formula	system	functional	remark	result
the aqueous cleavage of the Si-N bond of Si(NHSiH3)F2-NHSiH3 (a cluster model of silicon nitride) by HF	3 further explicit waters, etchant at 1 mol/L, associative path	PBE0-D3(BJ)/SMD//B3LYP-D4	this method missed its lab check	ΔG(separated reactants → reactant complex) at 25 °C 26.9 kJ mol⁻¹; Gibbs free energy of the first transition state (Si-F bond formation and 2 H transfers) relative to the separated reactants at 25 °C 42.9 kJ mol⁻¹; free-energy difference at 25 °C (first intermediate, an adduct, minus separated reactants) 18.5 kJ mol⁻¹; G(INT2, adduct) − G(separated reactants) at 25 °C -9.2 kJ mol⁻¹; ΔG of the product complex vs. separated reactants (25 °C) -36.8 kJ mol⁻¹
aqueous cleavage of the Si-O bond of SiF-O at a corner of the cube Si8O12, whose other corners bear H (a cluster model of SiO2) by water	3 additional explicit water molecules, pure water, associative mechanism	ωB97M-V/SMD//B3LYP-D4	this method missed its lab check	ΔG(separated reactants → reactant complex) at 25 °C 25.0 kJ mol⁻¹; G_rel of the 1st TS (forming Si–O bond, 25 °C, zero at separated reactants) 50.7 kJ mol⁻¹; free-energy difference at 25 °C (first intermediate, an adduct, minus separated reactants) 12.6 kJ mol⁻¹; G(INT2, adduct) − G(separated reactants) at 25 °C 25.1 kJ mol⁻¹; Gibbs energy ΔG at 25 °C of transition state 3 (silicon–oxygen bond cleavage accompanied by hydrogen transfer) referenced to infinitely separated reactants 63.3 kJ mol⁻¹; ΔG of the product complex vs. separated reactants (25 °C) 18.5 kJ mol⁻¹
Si–N bond cleavage in Si(NHSiH3)(OSiH3)(OH)-NHSiH3 (silicon oxynitride cluster model) by H2O in aqueous solution	3 additional explicit water molecules, pure water, associative mechanism	ωB97M-V/C-PCM//B3LYP-D4	this method missed its lab check	ΔG(separated reactants → reactant complex) at 25 °C 19.3 kJ mol⁻¹; free-energy difference at 25 °C (first intermediate, an adduct, minus separated reactants) 94.4 kJ mol⁻¹; G(INT2, adduct) − G(separated reactants) at 25 °C 28.6 kJ mol⁻¹; ΔG of the product complex vs. separated reactants (25 °C) -9.5 kJ mol⁻¹
Si-Si bond cleavage by aqueous OH⁻ at SiH2-SiH2 in the SiH2(SiH2)3 ring cluster model of amorphous silicon	reactants plus 3 explicit H2O, etchant conc. 1 M, direct non-adduct route	DLPNO-CCSD(T)/CBS//B3LYP-D4 plus ωB97M-V/SMD solvation	this method missed its lab check	ΔG(separated reactants → reactant complex) at 25 °C 37.2 kJ mol⁻¹; relative Gibbs free energy of TS1 (Si-O bond making, Si-Si bond breaking, 25 °C, separated reactants = 0) 57.4 kJ mol⁻¹; ΔG(separated reactants → intermediate) at 25 °C, with the bond cleaved and a new substituent on the central atom -18.1 kJ mol⁻¹; free energy of the hydrogen-transfer transition state TS2 with respect to the isolated reactants at 25 °C -5.6 kJ mol⁻¹; ΔG of the product complex vs. separated reactants (25 °C) -120.9 kJ mol⁻¹
reaction in water of the OH⁻ anion with the silicon nitride model compound Si(NHSiH3)2(OH)-NHSiH3 to break the Si–N bond	extra explicit waters: 3, etchant: 1 M, mechanism: associative	DLPNO-CCSD(T)/CBS//B3LYP-D4 plus ωB97M-V/SMD solvation	this method missed its lab check	ΔG(separated reactants → reactant complex) at 25 °C -8.9 kJ mol⁻¹; G_rel of the 1st TS (forming Si–O bond, 25 °C, zero at separated reactants) 52.4 kJ mol⁻¹; free-energy difference at 25 °C (first intermediate, an adduct, minus separated reactants) 21.2 kJ mol⁻¹; free energy of the hydrogen-transfer transition state TS2 with respect to the isolated reactants at 25 °C 53.4 kJ mol⁻¹; G(INT2, adduct) − G(separated reactants) at 25 °C 54.5 kJ mol⁻¹; ΔG of the product complex vs. separated reactants (25 °C) -36.0 kJ mol⁻¹
aqueous cleavage of the Si-C bond of Si(OH)3-CH=CH2 (a cluster model of a low-k film, as made or after a plasma) by HF2⁻	extra explicit waters: 3, etchant: 1 M, mechanism: associative	LC-ωPBE-D3(BJ)/SMD//B3LYP-D4	this method missed its lab check	ΔG(separated reactants → reactant complex) at 25 °C 13.8 kJ mol⁻¹; G_rel of the 1st TS (forming Si–F bond, 25 °C, zero at separated reactants) 62.8 kJ mol⁻¹; ΔG of the adduct intermediate with respect to the separate reactants at 25 °C 38.7 kJ mol⁻¹; ΔG of TS2 vs. separated reactants (Si–C cleavage + H transfer, 25 °C) 129.7 kJ mol⁻¹; ΔG of the product complex vs. separated reactants (25 °C) -83.1 kJ mol⁻¹
reaction in water of the H2F3⁻ anion with the silicon nitride model compound Si(NH2)3-NHSiH3 to break the Si–N bond	extra explicit waters: 3, etchant: 1 M, mechanism: associative	PBE0-D3(BJ)/SMD//B3LYP-D4	this method missed its lab check	ΔG(separated reactants → reactant complex) at 25 °C -6.6 kJ mol⁻¹; G_rel of the 1st TS (forming Si–F bond, 25 °C, zero at separated reactants) 21.6 kJ mol⁻¹; free-energy difference at 25 °C (first intermediate, an adduct, minus separated reactants) -41.2 kJ mol⁻¹; free energy of the second transition state (2 hydrogen transfers) with respect to the isolated reactants at 25 °C -5.5 kJ mol⁻¹; G(INT2, adduct) − G(separated reactants) at 25 °C -27.9 kJ mol⁻¹; ΔG(TS3, Si–N cleavage) vs. separated reactants at 25 °C -4.0 kJ mol⁻¹
reaction Si(OH)3-SiH3 + H2O (Si-Si cleavage, aqueous, Si cluster model)	4 additional explicit water molecules, pure water, associative mechanism	LC-ωPBE-D3(BJ)/SMD//B3LYP-D4	this method missed its lab check	ΔG(separated reactants → reactant complex) at 25 °C 14.5 kJ mol⁻¹; ΔG of the adduct intermediate with respect to the separate reactants at 25 °C 57.7 kJ mol⁻¹; TS2 free energy relative to the sum of the isolated reactants (Si-Si breaking, transfer of 2 H, T = 25 °C) 106.7 kJ mol⁻¹; ΔG of the product complex vs. separated reactants (25 °C) -85.6 kJ mol⁻¹
the aqueous oxidation of the Ge-Ge bond of Ge(GeH3)(SiH3)(OH)-GeH3 (a cluster model of SiGe) by H2O2	3 further explicit waters, etchant at 1 mol/L, multistep oxidation	ωB97M-V/SMD//B3LYP-D4	this method missed its lab check	ΔG(separated reactants → reactant complex) at 25 °C 19.9 kJ mol⁻¹; ΔG of the adduct intermediate with respect to the separate reactants at 25 °C 111.1 kJ mol⁻¹; second transition-state free energy at 25 °C for germanium–oxygen bond formation with hydrogen transfer and cleavage of the Ge–Ge and O–O bonds, referenced to infinitely separated reactants 152.4 kJ mol⁻¹; ΔG of the product complex vs. separated reactants (25 °C) -349.1 kJ mol⁻¹
aqueous cleavage of the Si-N bond of Si(OSi(OH)3)(OH)2-NHSiH3 (a cluster model of nitride with silica on it) by OH⁻	extra explicit waters: 3, etchant: 1 M, mechanism: associative	ωB97M-V/C-PCM//B3LYP-D4	this method missed its lab check	ΔG(separated reactants → reactant complex) at 25 °C -34.0 kJ mol⁻¹; first transition-state free energy with respect to infinitely separated reactants (silicon–oxygen bond formation and hydrogen transfer, 25 °C) 12.5 kJ mol⁻¹; free-energy difference at 25 °C (first intermediate, an adduct, minus separated reactants) -6.4 kJ mol⁻¹; free energy of the hydrogen-transfer transition state TS2 with respect to the isolated reactants at 25 °C 21.1 kJ mol⁻¹; G(INT2, adduct) − G(separated reactants) at 25 °C -0.5 kJ mol⁻¹; ΔG of the product complex vs. separated reactants (25 °C) -53.9 kJ mol⁻¹
wet-etch step in which aqueous OH⁻ breaks the Ge-H bond of SiGe (modeled as the cluster GeH(SiH3)(OH)-H)	extra explicit waters: 3, etchant: 1 M, mechanism: associative	ωB97M-V/C-PCM//B3LYP-D4	this method missed its lab check	ΔG(separated reactants → reactant complex) at 25 °C 9.2 kJ mol⁻¹; first transition-state free energy with respect to infinitely separated reactants (germanium–oxygen bond formation and hydrogen transfer, 25 °C) 36.7 kJ mol⁻¹; free-energy difference at 25 °C (first intermediate, an adduct, minus separated reactants) 25.8 kJ mol⁻¹; G(INT2) − G(separated reactants) at 25 °C (bond broken, new group on the center) 82.8 kJ mol⁻¹; Gibbs energy ΔG of transition state 3 (hydrogen transfer step) with respect to infinitely separated reactants at 25 °C 83.3 kJ mol⁻¹; ΔG of the product complex vs. separated reactants (25 °C) 7.2 kJ mol⁻¹
aqueous oxidation of the Si-Si bond of SiH(GeH3)2-SiH3 (a cluster model of SiGe) by HO2⁻	multistep oxidation in 1 M etchant with 3 extra explicit solvent waters	PBE0-D3(BJ)/SMD//B3LYP-D4	this method missed its lab check	ΔG(separated reactants → reactant complex) at 25 °C 32.5 kJ mol⁻¹; G_rel of the 1st TS (forming Si–O bond, 25 °C, zero at separated reactants) 41.1 kJ mol⁻¹; Gibbs free energy of the intermediate (bond intact) relative to the separated reactants at 25 °C 22.4 kJ mol⁻¹; Gibbs free energy change from the free reactants to the second transition state (Si–O bond forms as the Si–Si and O–O bonds break) at 25 °C 49.7 kJ mol⁻¹; ΔG of the product complex vs. separated reactants (25 °C) -460.7 kJ mol⁻¹